zinc-blende lanthanum mononitride by r2SCAN, on the structure from HSE06, of the electrons alone, at long wavelengths => r2SCAN refractive index 2.718, birefringence calculated with r²SCAN 0.000